Calculated properties

the gas-phase dissociative electron attachment e⁻ + VCl3(OtBu) → VCl2(OtBu) + Cl⁻ by ωB97M-V//ωB97X-D3(BJ) (remark: not checked against measurements) → thermodynamic energy threshold E_thr at 0 K -0.61 eV
gas-phase dissociative ionization e⁻ + Zr(tBu)(OMe)3 → Zr(OMe)3⁺ + tBu + 2 e⁻ by B2GP-PLYP-D3(BJ)//ωB97X-D3(BJ) (remark: not checked against measurements) → thermodynamic energy threshold E_thr at 0 K 8.48 eV